Within r2SCAN meta-GGA, Ra6TmAcB6O18 (No. 148) (temperature: 300) is found to have a κ_ph ∥ c (300 K, BTE, r2SCAN) of 0.78 W m⁻¹ K⁻¹. Within r2SCAN meta-GGA, Cs2Nd2SeO6TeI4 (No. 6) (temperature: 300) is found to have a κ_ph ∥ c (300 K, BTE, r2SCAN) of 0.22 W m⁻¹ K⁻¹. CsGaSi7Te12 (P1) (temperature: 300) was studied in r2SCAN meta-GGA, where its κ_ph ∥ c (300 K, BTE, r2SCAN) equals 0.13 W m⁻¹ K⁻¹. Sn2Ga6LiNaP8 (No. 156) (temperature: 300) was studied in r2SCAN+rVV10, where its κ_ph ∥ c (300 K, BTE, r2SCAN) equals 1.85 W m⁻¹ K⁻¹. InNaSb4 (No. 62) (temperature: 300) was studied in r2SCAN meta-GGA, where its κ_ph ∥ c (300 K, BTE, r2SCAN) equals 0.30 W m⁻¹ K⁻¹. half-Heusler RhThSb (temperature: 300) was studied in r2SCAN meta-GGA, where its κ_ph ∥ c (300 K, BTE, r2SCAN) equals 3.80 W m⁻¹ K⁻¹. MgO2 (No. 205) (temperature: 300) was studied in r2SCAN meta-GGA, where its κ_ph ∥ c (300 K, BTE, r2SCAN) equals 39.49 W m⁻¹ K⁻¹ and its r2SCAN isotope effect P = (κ_pure − κ_nat)/κ_nat on the lattice thermal conductivity at 300 K equals 6.5 %. CdZnTeS (R3m) (temperature: 300) was studied in r2SCAN meta-GGA, where its κ_ph ∥ c (300 K, BTE, r2SCAN) equals 8.31 W m⁻¹ K⁻¹.